Simulation summary

Compound & Symmetry & Theory & Remark & Net moment [μB per atom] \\
\hline
Rb3ReO5 & P-1 & r2SCAN0 & - & 0.00 \\
tetragonal Ga2MgP4Si & I-42m, No. 121 & r2SCAN+rVV10 & - & 0.00 \\
LiCu2Mn6Te9 & P3m1 & r2SCAN meta-GGA & the magnetic order is undecided & 0.51 \\
orthorhombic VZn5 & Cmmm, No. 65 & r2SCAN meta-GGA & - & 0.00 \\
NaYAg3Sc3S8 & R-3m & r2SCAN meta-GGA & - & 0.00 \\
orthorhombic CdK2Se2SiTe2 & Fmm2, No. 42 & HSE06 hybrid DFT & - & 0.00 \\
ScTiN2 & P4/mmm & r2SCAN meta-GGA & - & 0.00 \\
cubic LiMn3Te4 & Pm-3m, No. 221 & r2SCAN meta-GGA & - & 1.75 \\
rhombohedral CCaSc & R3m, No. 160 & r2SCAN meta-GGA & - & 0.00 \\
tetragonal Ga2Ge3Se & I-4m2, No. 119 & r2SCAN+rVV10 & - & 0.00 \\
LaTe2S & I41/amd & r2SCAN+rVV10 & - & 0.00 \\
Ba2CuNSe & P4/mmm & HSE06 hybrid DFT & - & 0.00 \\
orthorhombic Ge7O16Ti & Fmmm, No. 69 & r2SCAN meta-GGA & - & 0.00 \\
β-GaS & P63/mmc, No. 194 & r2SCAN+D4 & - & 0.00 \\
triclinic Al5CsMg6Te14 & P1, No. 1 & r2SCANh & - & 0.00 \\
BiScO3 & Pna21 & r2SCAN meta-GGA & - & 0.00 \\
tetragonal BiLi3Nd2O12Te2 & I41/acd, No. 142 & r2SCAN meta-GGA & 4f moments left out & 0.00 \\
orthorhombic CuNaO & Cmme, No. 67 & r2SCAN meta-GGA & - & 0.00 \\
monoclinic Al3C4LaSi & Cm, No. 8 & HSEsol & - & 0.00 \\
tetragonal GaGe2Re2Si & P4mm, No. 99 & r2SCAN meta-GGA & - & 0.00 \\
tetragonal MgNiO2 & P4/mmm, No. 123 & r2SCAN+U & - & 0.00 \\
FeCoB2 & Pmc21 & r2SCAN meta-GGA & the magnetic order is undecided & 0.00 \\
tetragonal LaSi2Zn2 & I4/mmm, No. 139 & r2SCAN meta-GGA & - & 0.00 \\
monoclinic BiScTe3 & C2/c, No. 15 & r2SCAN+D4 & - & 0.00 \\
trigonal CPa2Pb & P-3m1, No. 164 & r2SCAN meta-GGA & - & 0.00 \\
trigonal CN2Nb4S2 & P-3m1, No. 164 & vdW-DF3-opt2 & - & 0.00 \\
Ta5IrSi2 & I4/mcm & r2SCAN meta-GGA & - & 0.00 \\
tetragonal BNi2 & I4/mcm, No. 140 & r2SCAN meta-GGA & - & 0.00 \\
cubic AmO & Fm-3m, No. 225 & r2SCAN meta-GGA & the magnetic order is undecided & 0.00 \\
rhombohedral AgIn5Rh4 & R-3m, No. 166 & r2SCAN meta-GGA & - & 0.00 \\
orthorhombic C3CdN6Zn2 & F222, No. 22 & r2SCAN meta-GGA & - & 0.00 \\
trigonal Cd4LiLuMg2Te8 & P-3m1, No. 164 & r2SCAN+rVV10 & - & 0.00 \\